Computed values

LiTlThSe3 (Cmcm) by MACE-MPA-0 (machine-learned potential) => formation energy -1.30 eV per atom
NbTaC2 (C2/m) by PET-MAD-S 1.6 (machine-learned potential) => formation energy -0.72 eV per atom
AlGaInSb3 (P1), P1 order by GGA-PBEsol => formation energy 0.05 eV per atom
Y8Pd (P-62m) by HSE06 hybrid DFT (remark: doubtful: it includes the strain energy of another functional's geometry) => formation energy -0.24 eV per atom